Within r2SCAN with HSE06 band edges, nitrogen substituting for oxygen in high-temperature barium metasilicate (4a site (0.18, 0.28, 0.54), most favorable growth conditions for the defect) is found to have a formation energy with the Fermi level at midgap of 1.54 eV. Barium substituting for cesium in CsTmZnSe3 (Cmcm) (at the defect's most favorable μ limit) was studied in r2SCAN+rVV10 with HSE06 band edges, where its formation energy with the Fermi level at midgap equals 0.55 eV. Within r2SCAN+rVV10 with HSE06 band edges, a vacancy on the silver sublattice in ordered AgGa0.5Al0.5Se2 (I-4) (2c position, (x, y, z) = (0, 0.5, 0.25), growth chemical potentials minimizing the defect's E_form) is found to have a formation energy with the Fermi level at midgap of -0.06 eV. Be vacancy in Cu2BeSnS4 (I-42m) (in the growth that favours it most) was studied in r2SCAN with HSE06 band edges (remark: further charges may be stable), where its formation energy with the Fermi level at midgap equals 0.86 eV.